Computed values

In the lab, GeO2 (P3121) shows a band gap of 6.6 eV (hexagonal, quartz type). Within PBE0@PBE, α-quartz GeO2 is found to have a theoretical largest spacing between adjacent energy levels near the Fermi level of 6.055 eV and a theoretical E_LUMO − E_HOMO of 6.055 eV.

Within PBEsol, Ba2O12PbSrTi4 (I4/mmm) is found to have a maximum phonon frequency at Γ (simulation cell) of 779.5 1/cm.